HSE06 predicts that TaVMoRu (P4mm, #99) has a computed bandgap of 0.0 eV. PET-MAD-S 1.6 (machine-learned potential) predicts that ordered Sn₀.₅Si₂.₅P₄ (Pm, #6) (remark: without LO-TO splitting) has a top zone-centre optical mode of 562 1/cm. PBEsol gives ordered MgS₀.₈Te₀.₂ (I4̄m2, #119) (+2.25% (001) biaxial strain, out-of-plane dimension fixed) a lowest optical phonon frequency at Γ (imaginary shown as negative) of 52.86 1/cm. r2SCAN gives Li₅HF₄ (R3̄m, #166) (ε_biax = +1% in the (0001) plane) (remark: without LO-TO splitting) a top zone-centre optical mode of 1115 1/cm. PBEsol+D3(BJ) predicts that K₂BiIO₆ (Fm3̄m, #225) (remark: doubtful: it includes the strain energy of another functional's geometry) has a formation energy from the elements of -1.2 eV per atom. HISS gives Mg₂Sc₂Co (I4/mmm, #139) a volume per atom of 21 Å3/atom. PBEsol predicts that Zn₂Cd₂Se₃Te (Pm, #6) has a volume per atom of 27 Å3/atom. SCAN+rVV10 predicts that Bi₄Te₄SeS (P2/m, #10) has a mixing energy relative to Bi₂Te₂Se and Bi₂Te₂S in the R3̄m structure of 2.015 meV per atom.